| Formula | Space group | System | Method | Result |
|---|---|---|---|---|
| MgZr2Ir3 | P4/mmm | Ru substituting for Ir (next to 6 Ir, 4 Mg and 4 Zr), 1 in 12 | DFT (LDA) | density of states within about 0.4 eV of the Fermi level 0.503 states/eV per atom |
| strontium vanadium oxide SrVO3 | #11 | (010)-oriented surface, 7.9 Å film | r2SCAN+D3(BJ)-ATM | surface energy 0.8 J/m² |
| Co-Ni-Ag compound Co4Ni3Ag | #10 | Va_{Ag}^{×}, 32-atom cell, from the pure elements | DFT (r2SCAN) | defect formation energy -0.1 eV |
| lanthanum lead carbide La5Pb3C | #193 | N_{C}, 1 in 4 | DFT-PBEsol | density of states within about 0.4 eV of the Fermi level 0.913 states/eV per atom |